Relaxed structures from a DFT study of atomic Cl adsorbed on Al/Ni-terminated NiAl(110) precovered with 3.2 CH3CH(CH2)CH3 per nm²

They can include metastable forms and reference structures, such as a clean host or a free molecule. Learned potentials proposed many of the starting structures, and made any amorphous part.

A slab (Al32C12ClH27Ni32), relaxed in rev-vdW-DF2 with the first 32 atoms held:
104
Lattice="9.9787 0 0 -3.3262 9.408 0 0 0 25" pbc="T T F"
Ni 0 0 6
Al 2.495 0 6
Ni 4.989 0 6
Al 7.484 0 6
Al -0.832 2.352 6
Ni 1.663 2.352 6
Al 4.158 2.352 6
Ni 6.652 2.352 6
Ni -1.663 4.704 6
Al 0.832 4.704 6
Ni 3.326 4.704 6
Al 5.821 4.704 6
Al -2.495 7.056 6
Ni 0 7.056 6
Al 2.495 7.056 6
Ni 4.989 7.056 6
Al 0.832 1.176 8.037
Ni 3.326 1.176 8.037
Al 5.821 1.176 8.037
Ni 8.316 1.176 8.037
Ni 0 3.528 8.037
Al 2.495 3.528 8.037
Ni 4.989 3.528 8.037
Al 7.484 3.528 8.037
Al -0.832 5.88 8.037
Ni 1.663 5.88 8.037
Al 4.158 5.88 8.037
Ni 6.653 5.88 8.037
Ni -1.663 8.232 8.037
Al 0.832 8.232 8.037
Ni 3.326 8.232 8.037
Al 5.821 8.232 8.037
Al 2.463 0.005 10.032
Ni 4.994 0.065 10.045
Ni 6.635 2.34 10.041
Ni 1.655 2.383 9.973
Al 4.136 2.386 10.014
Al 9.132 2.371 9.981
Ni -1.671 4.726 10.047
Al 5.787 4.703 10.022
Ni 9.939 0 10.054
Al 0.815 4.735 10.057
Ni 3.302 4.769 10.113
Ni -0.081 7.035 10.091
Al 2.454 7.087 10.119
Al 7.439 7.082 10.071
Al 4.13 9.406 10.069
Ni 4.936 7.064 10.199
Ni 3.307 1.234 11.908
Ni 8.359 1.264 11.891
Ni -0.06 3.472 11.906
Ni 4.938 3.514 11.937
Ni 6.595 5.806 11.905
Al 0.843 1.25 12.048
Ni -1.689 8.305 12.022
Al 0.772 8.299 11.999
Al 2.455 3.511 12.103
Al 7.435 3.533 12.118
Ni 1.571 5.877 12.056
Ni 3.31 8.319 12.082
Al -0.903 5.873 12.237
Al 5.836 8.283 12.226
Al 5.782 1.233 12.273
Al 4.094 5.893 12.349
H 1.327 5.867 13.935
H -1.849 8.019 13.892
C 6.31 0.153 14.002
C 0.193 5.836 14.016
C 7.007 8.156 13.969
H 3.374 8.495 13.953
H 7.173 0.701 14.419
H -0.118 3.72 14.364
H 6.689 7.174 14.359
H 9.481 0.686 14.549
H -0.031 6.795 14.522
H 0.883 9.279 14.486
Cl 4.295 5.666 14.565
H 1.996 0.912 14.712
H 4.678 2.302 14.783
H 7.656 4.873 14.758
C 5.14 0.166 15.017
C -0.143 4.657 14.961
C -3.236 9.275 15.017
C 1.393 0.482 15.53
C -1.548 4.809 15.542
C 4.926 1.575 15.574
H 1.904 4.353 15.674
H 2.234 7.558 15.769
H 5.003 8.227 15.83
H -1.318 9.119 16.027
H 5.845 1.928 16.075
C 0.895 4.525 16.079
H -1.62 5.729 16.147
H 8.177 3.957 16.193
C 2.039 8.571 16.153
C 5.921 8.717 16.18
H 1.195 1.285 16.257
H 4.112 1.59 16.314
H 0.931 5.445 16.685
H 6.506 7.962 16.732
H 0.645 3.689 16.751
H 1.158 8.528 16.814
H 2.903 8.869 16.768
H 8.971 0.109 16.886

A slab (Al32C12ClH27Ni32), relaxed in rev-vdW-DF2 with the first 32 atoms held:
104
Lattice="9.9787 0 0 -3.3262 9.408 0 0 0 25" pbc="T T F"
Ni 0 0 6
Al 2.495 0 6
Ni 4.989 0 6
Al 7.484 0 6
Al -0.832 2.352 6
Ni 1.663 2.352 6
Al 4.158 2.352 6
Ni 6.652 2.352 6
Ni -1.663 4.704 6
Al 0.832 4.704 6
Ni 3.326 4.704 6
Al 5.821 4.704 6
Al -2.495 7.056 6
Ni 0 7.056 6
Al 2.495 7.056 6
Ni 4.989 7.056 6
Al 0.832 1.176 8.037
Ni 3.326 1.176 8.037
Al 5.821 1.176 8.037
Ni 8.316 1.176 8.037
Ni 0 3.528 8.037
Al 2.495 3.528 8.037
Ni 4.989 3.528 8.037
Al 7.484 3.528 8.037
Al -0.832 5.88 8.037
Ni 1.663 5.88 8.037
Al 4.158 5.88 8.037
Ni 6.653 5.88 8.037
Ni -1.663 8.232 8.037
Al 0.832 8.232 8.037
Ni 3.326 8.232 8.037
Al 5.821 8.232 8.037
Al 7.474 0.019 10.03
Ni 1.673 2.315 10.012
Al 9.121 2.351 10.007
Al 0.816 4.685 10.039
Ni 3.348 4.717 10.047
Al -2.497 7.079 10.048
Al 2.485 7.071 9.991
Ni 6.632 9.395 10.05
Al 2.506 0 10.077
Ni 5.004 0.033 10.059
Al 4.15 2.354 10.09
Ni 6.599 2.352 10.088
Al 5.832 4.731 10.059
Ni -1.656 4.752 10.116
Ni -0.046 7.009 10.079
Ni 5.003 7.074 10.068
Ni -0.029 3.428 11.925
Ni 1.696 5.915 11.872
Ni 3.309 8.237 11.912
Ni 8.291 1.181 11.952
Al 2.425 3.551 12.031
Ni 5.008 3.603 11.976
Ni 6.719 5.933 11.985
Ni -1.645 8.248 11.996
Al 0.828 8.212 12.044
Al 0.814 1.172 12.101
Ni 3.288 1.2 12.085
Al 7.482 3.51 12.1
Al 4.102 5.936 12.152
Al 5.764 8.275 12.181
Al 5.811 1.139 12.305
Al -0.747 5.808 12.423
C 6.763 7.427 13.822
H 3.465 1.588 13.9
H 6.872 6.304 13.88
C 4.523 1.178 13.994
H -2.178 7.793 14.018
Cl 4.381 4.612 14.103
H 0.016 3.538 14.216
C -0.254 5.679 14.422
H 0.769 8.489 14.397
H 5.005 2.035 14.502
H 0.783 6.07 14.45
H 8.853 0.521 14.55
H 3.206 8.819 14.695
H 7.549 3.994 14.759
H 4.852 7.556 14.847
C -0.264 4.261 15.022
H -0.856 6.368 15.042
C 1.132 9.386 14.953
C 5.902 7.824 15.063
C 5.973 9.322 15.357
H 0.368 0.237 15.476
C 8.333 3.853 15.527
C 2.505 9.045 15.514
H 2.45 0.458 15.656
H 1.795 4.317 15.744
H 8.313 2.795 15.832
C 3.444 0.234 16.072
H 6.237 0.491 16.083
C 0.785 4.104 16.127
H 6.24 5.943 16.118
H 2.461 8.171 16.184
H 8.766 0.149 16.291
C 6.338 7.023 16.294
H 8.043 4.467 16.396
H 0.783 3.08 16.54
H 7.388 7.24 16.551
H 3.755 1.098 16.681
H 0.026 8.767 16.736
H 0.582 4.804 16.956
H 5.715 7.286 17.164

A slab (Al32C12ClH27Ni32), relaxed in rev-vdW-DF2 with the first 32 atoms held:
104
Lattice="9.9787 0 0 -3.3262 9.408 0 0 0 25" pbc="T T F"
Ni 0 0 6
Al 2.495 0 6
Ni 4.989 0 6
Al 7.484 0 6
Al -0.832 2.352 6
Ni 1.663 2.352 6
Al 4.158 2.352 6
Ni 6.652 2.352 6
Ni -1.663 4.704 6
Al 0.832 4.704 6
Ni 3.326 4.704 6
Al 5.821 4.704 6
Al -2.495 7.056 6
Ni 0 7.056 6
Al 2.495 7.056 6
Ni 4.989 7.056 6
Al 0.832 1.176 8.037
Ni 3.326 1.176 8.037
Al 5.821 1.176 8.037
Ni 8.316 1.176 8.037
Ni 0 3.528 8.037
Al 2.495 3.528 8.037
Ni 4.989 3.528 8.037
Al 7.484 3.528 8.037
Al -0.832 5.88 8.037
Ni 1.663 5.88 8.037
Al 4.158 5.88 8.037
Ni 6.653 5.88 8.037
Ni -1.663 8.232 8.037
Al 0.832 8.232 8.037
Ni 3.326 8.232 8.037
Al 5.821 8.232 8.037
Al 2.464 0.002 10.035
Al 7.455 0.006 10.037
Ni 0.007 0.064 10.039
Ni 5.003 0.073 10.037
Ni 1.636 2.353 10.044
Al 4.138 2.391 9.989
Ni 6.628 2.358 10.046
Al 9.127 2.388 9.987
Al 0.803 4.729 10.075
Ni 3.29 4.734 10.076
Al 5.798 4.732 10.066
Ni 8.291 4.741 10.096
Ni -0.096 7.019 10.109
Ni 4.903 7.032 10.104
Al 2.431 7.078 10.087
Al 7.433 7.075 10.094
Ni 3.352 1.254 11.87
Ni 8.349 1.254 11.873
Ni -0.055 3.447 11.933
Ni 4.923 3.485 11.926
Ni 6.598 5.896 12.048
Ni -1.685 8.293 12.044
Al 0.796 8.296 11.963
Ni 3.299 8.297 12.044
Al 5.789 8.282 11.984
Al 2.452 3.521 12.108
Al 7.444 3.528 12.114
Ni 1.575 5.897 12.08
Al 4.032 5.903 12.202
Al 0.808 1.193 12.299
Al 5.794 1.22 12.285
Al -0.915 5.891 12.317
H 1.395 6.027 13.904
H -1.465 8.459 13.872
H 3.489 8.484 13.886
C 1.292 0.03 13.995
C 6.324 0.098 13.983
C 0.273 5.848 14.039
Cl 5.24 5.767 14.163
H 0.173 3.707 14.296
H 7.147 0.693 14.416
H 5.948 8.688 14.43
H 2.062 0.659 14.479
H 0.981 8.903 14.52
H -0.014 6.761 14.596
H 4.388 1.969 14.804
H 9.218 1.728 14.861
C 0.155 4.607 14.95
H 7.945 4.665 15.035
C -3.183 9.153 14.983
C 1.868 9.351 15.023
H 2.301 4.449 15.359
C 9.604 1.03 15.621
C 4.767 1.297 15.592
H -2.433 7.202 15.59
C -1.167 4.603 15.714
H 2.61 7.422 15.743
C 1.345 4.509 15.908
H 5.626 1.798 16.07
C -2.746 8.149 16.051
C 2.298 8.399 16.144
H 0.441 1.538 16.162
H 8.799 0.821 16.342
H -1.273 3.69 16.32
H 3.98 1.177 16.353
H -1.218 5.466 16.399
H 1.27 3.619 16.553
H 1.389 5.395 16.562
H -1.897 8.551 16.63
H 3.153 8.824 16.696
H 6.413 7.927 16.753
H 1.48 8.232 16.864

A slab (Al32C12H27Ni32), relaxed in rev-vdW-DF2 with the first 32 atoms held:
103
Lattice="9.9787 0 0 -3.3262 9.408 0 0 0 25" pbc="T T F"
Ni 0 0 6
Al 2.495 0 6
Ni 4.989 0 6
Al 7.484 0 6
Al -0.832 2.352 6
Ni 1.663 2.352 6
Al 4.158 2.352 6
Ni 6.652 2.352 6
Ni -1.663 4.704 6
Al 0.832 4.704 6
Ni 3.326 4.704 6
Al 5.821 4.704 6
Al -2.495 7.056 6
Ni 0 7.056 6
Al 2.495 7.056 6
Ni 4.989 7.056 6
Al 0.832 1.176 8.037
Ni 3.326 1.176 8.037
Al 5.821 1.176 8.037
Ni 8.316 1.176 8.037
Ni 0 3.528 8.037
Al 2.495 3.528 8.037
Ni 4.989 3.528 8.037
Al 7.484 3.528 8.037
Al -0.832 5.88 8.037
Ni 1.663 5.88 8.037
Al 4.158 5.88 8.037
Ni 6.653 5.88 8.037
Ni -1.663 8.232 8.037
Al 0.832 8.232 8.037
Ni 3.326 8.232 8.037
Al 5.821 8.232 8.037
Al 2.459 0.005 10.042
Ni 4.995 0.07 10.034
Ni 1.64 2.351 10.049
Al 4.151 2.408 10.011
Al 9.131 2.375 9.996
Ni 3.291 4.743 10.04
Al 5.8 4.718 10.04
Ni 4.928 7.046 10.023
Ni -0.011 0.039 10.058
Ni 6.632 2.357 10.06
Al 0.814 4.732 10.089
Ni 8.306 4.728 10.072
Ni -0.083 7.024 10.101
Al 2.448 7.078 10.1
Al 7.449 7.074 10.075
Al 4.121 9.407 10.059
Ni 8.348 1.247 11.883
Ni 3.356 1.267 11.869
Ni -0.05 3.437 11.938
Ni 4.96 3.564 11.973
Ni 6.588 5.869 11.98
Al 5.772 8.21 12.019
Ni -1.699 8.261 12.034
Al 0.791 8.299 11.966
Al 2.479 3.54 12.109
Al 7.441 3.549 12.15
Ni 1.607 5.913 12.093
Ni 3.293 8.271 12.084
Al 4.116 5.89 12.167
Al 0.814 1.177 12.296
Al 5.788 1.231 12.277
Al -0.906 5.883 12.311
H 1.379 6.029 13.925
H -1.496 8.448 13.87
H 3.466 8.55 13.928
C 1.262 0.017 13.998
C 6.302 0.164 14.008
C 0.259 5.855 14.05
H 0.145 3.716 14.306
H 5.843 8.842 14.332
H 7.122 0.769 14.437
H 2.023 0.636 14.508
H 0.953 8.986 14.529
H -0.038 6.77 14.599
H 4.381 2.054 14.796
C 6.73 9.14 14.943
C 5.163 0.023 15.039
H -0.62 1.793 15.025
C 0.123 4.617 14.96
H 7.913 4.674 15.018
H 7.223 7.053 15.3
H 2.259 4.441 15.392
C 4.739 1.383 15.595
C -0.325 0.985 15.713
C -1.207 4.62 15.71
H 2.539 7.496 15.777
C 1.3 4.509 15.933
C 7.024 7.968 15.878
H 5.594 1.878 16.087
C 2.245 8.482 16.17
H 0.521 1.347 16.322
H 3.936 1.275 16.341
H 8.658 3.712 16.323
H 8.81 0.783 16.391
H -1.266 5.49 16.384
H 6.173 7.767 16.55
H -2.07 8.182 16.502
H 1.21 3.62 16.576
H 1.344 5.396 16.587
H 3.104 8.895 16.725
H 1.421 8.333 16.887
